Within transition-state theory on r2SCAN+rVV10, an isolated Co adatom on Cu(110) under 3% biaxial tensile strain (remark: not checked against measurements; the adatom is metastable, as it's lower once it enters or rearranges the surface) is found to have a rate per path of hopping in the second easiest direction (25 °C) of 4.3e-12 s⁻¹, a rate per path of hopping in the second easiest direction (100 °C) of 2.7e-07 s⁻¹, a rate per path of hopping in the second easiest direction (250 °C) of 0.077 s⁻¹ and a rate per path of hopping in the second easiest direction (400 °C) of 82 s⁻¹.

a single Mo atom adsorbed on a pseudomorphic W bilayer on Ru(0001) was studied in transition-state theory on r2SCAN+rVV10 (remark: not checked against measurements; the search for paths was incomplete; probably depends on the cell's size; the added element's arrangement is assumed; the prefactor is assumed, and may be tenfold off), where its rate per path of hopping in the second easiest direction (25 °C) equals 1.8e+08 s⁻¹, its rate per path of hopping in the second easiest direction (100 °C) equals 1.9e+09 s⁻¹, its rate per path of hopping in the second easiest direction (250 °C) equals 2.9e+10 s⁻¹ and its rate per path of hopping in the second easiest direction (400 °C) equals 1.4e+11 s⁻¹.